Simulation summary

compound, symmetry, case, method, remark, axial ⁹¹Zr hyperfine coupling b (A∥ = a + 2b) [MHz]
monoclinic ZrO2, P21/c, "Y on Zr's site, charge +1, spin 1, about C1 symmetry, nucleus: Zr with 7 O at 2.09 to 2.17 Å, 2.17 Å from the atom with the most spin", DD-PBE0 on HSE06 geometries, "a lower, rearranged state exists; the isotropic part lacks core polarization", 0.20